When TaTiNbW4Cr [Cm] is calculated with DFT-PBEsol, the near-Fermi-level density of states (DOS, window half-width ≈ 0.4 eV) is 0.860 states/eV per atom.